First-principles data

Q: What does HSE06 give for an N dangling bond bonded to three Al in the Al2O3/Al0.25Ga0.75N(0001) interfacial region (1.1 Å into the Al0.25Ga0.75N from interface 2, the N face, (000-1), of Al0.25Ga0.75N against Al2O3, total charge 0, reaction: N-H + H′2 → N-H′ + HH′) (remark: one path at one site in one model; not checked against measurements)?
A: The IS energy vs. isolated neutral passivated site + H2(g) is 1.00 eV, the ΔETS relative to a lone neutral passivated DB and H2 gas is 3.03 eV and the energy of the final configuration relative to an isolated uncharged passivated centre and one H2 molecule in vacuum is 1.00 eV.

Task: estimate the RPBE result for a Ga dangling bond (back-bonds to two As and one O) near Al2O3 on In0.5Ga0.5As(001) with a cation-terminated surface (0.5 Å into the In0.5Ga0.5As from interface 1, the upper cation-terminated (001) face of In0.5Ga0.5As against Al2O3, total charge 0, reaction: Ga-H + H′2 → Ga-H′ + HH′) (remark: one path at one site in one model; not checked against measurements).
Answer: IS energy vs. isolated neutral passivated site + H2(g) 0.34 eV, ΔETS relative to a lone neutral passivated DB and H2 gas 1.51 eV and energy of the final configuration relative to an isolated uncharged passivated centre and one H2 molecule in vacuum 0.26 eV

Task: estimate the r²SCAN+rVV10 result for a silicon dangling bond backed by two Si and one Ge near the interface of HfO2/SiO2 on Si0.75Ge0.25(001) biaxially strained to Si (0.4 Å into the Si0.75Ge0.25 from interface 1, the upper (001) face of Si0.75Ge0.25 against SiO2, total charge 0, reaction: Si-H + H′2 → Si-H′ + HH′) (remark: one path at one site in one model; the same calculation in HSE06 missed its lab check).
Answer: IS energy vs. isolated neutral passivated site + H2(g) -0.35 eV and energy of the final configuration relative to an isolated uncharged passivated centre and one H2 molecule in vacuum 0.00 eV